Simulation summary

crystal, symmetry, method, longitudinal sound speed cl [km s⁻¹], transverse sound velocity [km s⁻¹], Debye temperature [K], measured
antifluorite Mg2Ge, Fm-3m, PBE+D3, 6.06, 3.83, 454, Debye temperature 363 K (300 K)